Computed values

LaHfNbO6 in P-31c, -1% biaxial strain in the (0001) plane / HSE06 / calculated smallest direct gap: 5.447 eV
LaYO2Te in I4mm / HSE06 / calculated band gap: 2.25 eV
NaAlAsH in P63mc, at 12 GPa / HSE06 / calculated band gap: 2.55 eV
indium(II) telluride in C2/m, on the lattice of InSe / r2SCAN+D3(BJ) (remark: without LO-TO splitting) / highest zone-center phonon frequency: 234 cm⁻¹
MoP2 in C2/m, +1.5% biaxial strain in the (001) plane / HISS / volume: 14.4 Å³ per atom
Ba2BiNbO6 in C2/m / MACE-MPA-0 (machine-learned potential) / formation energy: -2.59 eV per atom
ZrPtGe in P-6m2 / LDA+SOC (remark: doubtful: it includes the strain energy of another functional's geometry) / energy relative to the F-43m structure: 45.35 meV/atom
LiZr3 in Cmcm / r2SCAN / density of states within about 0.2 eV of the Fermi level: 1.064 states/eV per atom / shear modulus (Hill average): 19.73 GPa / Young's modulus (Hill average): 53.77 GPa / Poisson's ratio (Hill average): 0.363 / longitudinal speed of sound in a polycrystal: 4.156 km/s / transverse speed of sound in a polycrystal: 1.928 km/s